First-principles data

Ba4Au2S4BrCl (space group P2/m) was studied in AM05 (remark: doubtful: it includes the strain energy of another functional's geometry), where its mixing energy relative to Ba2AuS2Br and Ba2AuS2Cl in the R-3m structure equals 13.98 meV atom⁻¹.